Calculated properties

| Formula | Symmetry | Theory | Remark | Result |
|---|---|---|---|---|
| tetragonal perovskite bismuth cobaltate | - | r²SCAN | - | net magnetic moment μ 0.0 μB/atom |
| Cs3SeS2 | P-62m, #189 | HSE06, on r²SCAN+rVV10's cells | - | HSE06 gap pressure coefficient ∂Eg/∂p -197.7 meV per GPa |
| RhAlPr2O6 | R-3, #148 | r²SCAN | 4f moments left out | net magnetic moment μ 0.0 μB/atom |
| C4N3Cl7 | R3m, #160 | r²SCAN+D4 | - | net magnetic moment μ 0.0 μB/atom |
| Pt2HfMg | Fm-3m, #225 | r²SCAN | - | net magnetic moment μ 0.0 μB/atom |
| Cs5I4Br | R-3m, #166 | r²SCAN+rVV10 | - | mass per unit volume 4.60 g cm⁻³; energy relative to competing phases 9 meV per atom; E_coh 2.96 eV/atom |
| V2SiO4 | Fd-3m, #227 | r²SCAN | - | volume per atom 10 Å³/atom |
| MnGeN2 (manganese germanium nitride) | P-4m2, #115 | r²SCAN+rVV10 | - | volume per atom 11 Å³/atom |